Within PET-MAD-S 1.6 (machine-learned potential), MgCdPd3Si in R3m is found to have a volume per atom of 16 Å³ per atom.
Within DFT-HSE06, V4In2CO in P-3m1 is found to have a calculated E_gap of 0.0 eV.